Calculated properties

## amorphous Zn62Sn38 oxide
r2SCAN+rVV10 results
remark: a learned potential made the glass
material density: 6.136 g/cm^3
Young's modulus: 110 GPa
cation coordination number (mean): 4.90
average distance between bonded atoms: 2.023 Å
per-atom formation energy: -1.67 eV per atom